Ta5Mo2 (space group I4/mmm) / r2SCAN meta-GGA / wavenumber of the lowest-lying optical phonon at the Brillouin zone centre (negative if imaginary): 45.70 cm^-1
SrYScTe4 (space group P2/m) / r2SCAN meta-GGA / cell volume per atom: 36.1 Å^3/atom
Nb3Mo3PtAl (space group R3) / DFT (PBEsol) / elastic stiffness constant C44: 115.8 GPa / polycrystalline Poisson's ratio ν (Hill average): 0.320 / longitudinal acoustic velocity (polycrystalline average): 5.846 km/s / transverse elastic wave velocity in the polycrystal: 3.005 km/s / Debye temperature from elastic constants: 398.0 K
Mg6SSe2Te3 (space group Pm) / HISS / cell volume per atom: 28.9 Å^3/atom
Zr3InC (space group Pm-3m) / PET-MAD-S 1.6 (machine-learned potential) / G_H: 64.59 GPa / E_VRH: 165.9 GPa / elastic stiffness constant C11: 232.7 GPa / elastic stiffness constant C12: 75.67 GPa / elastic stiffness constant C44: 56.68 GPa / polycrystalline Poisson's ratio ν (Hill average): 0.284
ordered V2Si0.25Ge0.75 (space group P422) / r2SCAN meta-GGA (remark: without LO-TO splitting) / highest-frequency Γ mode without LO–TO splitting: 425 cm^-1
V3Pb (space group Cmcm), on the lattice of Ti3Pb / DFT-LDA / density of states within about 0.2 eV of the Fermi energy: 1.248 states/eV per atom
SnVS4 (space group R3m), on the lattice of SnMoS4 / r2SCAN+rVV10 / density of states within about 0.2 eV of the Fermi energy: 0.156 states/eV per atom / spin polarization P close to the Fermi level: 54.38 % / maximum atom-resolved spin moment: 1.118 Bohr magnetons